Calculated properties

crystal & case & theory & remark & gas-phase ΔEel part of the activation Gibbs energy at 25 °C [kJ mol⁻¹] & continuum solvation contribution to the Gibbs energy of activation at 25 °C [kJ mol⁻¹] & zero-point correction to the Gibbs free energy barrier at 25 °C [kJ mol⁻¹] & thermal contribution to the activation enthalpy (excluding zero-point energy) at 25 °C [kJ mol⁻¹] & contribution of the entropy of activation to ΔG‡ at 25 °C (−TΔS‡) [kJ mol⁻¹] \\
\hline
attack of aqueous HF2⁻, accompanied by NH4⁺, that breaks the Ge–Ge bond of the Ge cluster model Ge(GeH3)2(OH)-GeH3 & 3 more waters included explicitly, 1 mol dm⁻³ etchant with its components already associated, proceeds directly with no adduct & ωB97M-V/SMD//B3LYP-D4 & this method missed its lab check; ωB97M-V's barriers for Ge and SiGe are far above those from measured etch rates & 75.7 & -7.6 & 4.1 & -1.0 & 56.9 \\